[DFT-HSE06] Hf4RuAl [I422] (remark: without LO-TO splitting): highest zone-center phonon frequency = 343 cm-1
[DFT-PBEsol] GeS2 [I-42d], +1.2% biaxial strain in the (110) plane (remark: without LO-TO splitting): highest zone-center phonon frequency = 393 cm-1
[rVV10] NbS₄Te₂W₂ [Cm, #8], at 3 GPa (remark: without LO-TO splitting): highest zone-center phonon frequency = 380 cm-1
[PET-OMat-S (machine-learned potential)] CaCu₄In [F4̄3m, #216] (remark: without LO-TO splitting): highest zone-center phonon frequency = 243 cm-1
[PET-OMat-S (machine-learned potential)] Au₃PbSr₂ [R3̄m, #166], on the lattice of Sr2Au3Ge (remark: without LO-TO splitting): highest zone-center phonon frequency = 170 cm-1
[r2SCAN+rVV10] tetradymite (Bi₂STe₂), +1.2% shear strain between [11-20] and [0001] (remark: without LO-TO splitting): highest zone-center phonon frequency = 203 cm-1
[PET-OMat-S (machine-learned potential)] AuTi₂ [I4/mmm, #139] (remark: without LO-TO splitting): highest zone-center phonon frequency = 294 cm-1
[SevenNet-l3i5 (machine-learned potential)] Au₂Cs₂KP₂Rb [Pm, #6], at 4 GPa (remark: without LO-TO splitting): highest zone-center phonon frequency = 327 cm-1
[rVV10] I₂S₂Sn₃ [C2/m, #12] (remark: without LO-TO splitting): highest zone-center phonon frequency = 218 cm-1
[SevenNet-0 (machine-learned potential)] Co₂FeNPt [P4/mmm, #123] (remark: without LO-TO splitting): highest zone-center phonon frequency = 469 cm-1
[PET-OMAD-S (machine-learned potential)] Al6PAs5 [C222] (remark: without LO-TO splitting): highest zone-center phonon frequency = 410 cm-1
[PET-MAD-S 1.6+D3(BJ) (machine-learned potential)] HfS₆Ti₂ [P3̄1m, #162], -0.5% biaxial strain in the (0001) plane (remark: without LO-TO splitting): highest zone-center phonon frequency = 378 cm-1
[HSE12s] W2IrRu [I4/mmm] (remark: without LO-TO splitting): highest zone-center phonon frequency = 225 cm-1
[DFT-r2SCAN] Co₄MoTi₅ [P4/mmm, #123], -0.75% biaxial strain in the (110) plane (remark: without LO-TO splitting): highest zone-center phonon frequency = 344 cm-1
[optB88-vdW] NiAs-type IrSn (remark: without LO-TO splitting): highest zone-center phonon frequency = 165 cm-1
[DFT-PBEsol] C₃Si₂ [I4̄m2, #119] (remark: without LO-TO splitting): highest zone-center phonon frequency = 1008 cm-1